Crystal  Case  Method  Remark  Result
amorphous In-Ga-Zn oxide (In:Ga:Zn = 2:1:1)  O atom (bonded to 2 In and 1 Ga; 3.59 Å from the defect) at an O vacancy (charge 0; the missing O was bonded to 4 In; nearest metals In at 1.9 Å, In at 2.2 Å, In at 2.6 Å, In at 2.7 Å and Zn at 3.2 Å)  HSE06 on r2SCAN geometries  such values missed their lab check; a learned potential made the glass  ¹⁷O QCC (C_Q) 6.05 MHz
amorphous indium gallium zinc oxide with an atomic ratio of In:Ga:Zn = 5:1:3  O atom (neighbours Ga at 1.89 Å (which has 4 O), Zn at 2.02 Å (4 O), In at 2.24 Å (6 O), In at 2.42 Å (5 O); 2.7 Å from the defect) at an O vacancy (charge 0; the missing O was bonded to 4 In; nearest metals In at 1.7 Å, In at 1.9 Å, In at 2.1 Å, In at 2.6 Å and Zn at 3.2 Å)  r²SCAN  such values missed their lab check; a learned potential made the glass; it may ionize in a larger cell  ¹⁷O QCC (C_Q) 1.86 MHz; EFG asymmetry parameter η 0.39